DFT results

[PET-MAD-S 1.6 (machine-learned potential)] Cu₂Ba₂CS (space group P6̄m2, No. 187): lowest optical phonon at the zone centre (negative if imaginary) = 66.87 cm⁻¹
[PET-OMAD-S (machine-learned potential)] Al3PAs2 (space group Imm2): lowest optical phonon at the zone centre (negative if imaginary) = 86.84 cm⁻¹
[SevenNet-l3i5 (machine-learned potential)] Fe₂CoSr₃O₆ (space group P4/mmm, No. 123): lowest optical phonon at the zone centre (negative if imaginary) = 74.43 cm⁻¹
[DFT-PBE] L12 Ni₃Si, +3.6% equibiaxial strain in (111): lowest optical phonon at the zone centre (negative if imaginary) = 146.7 cm⁻¹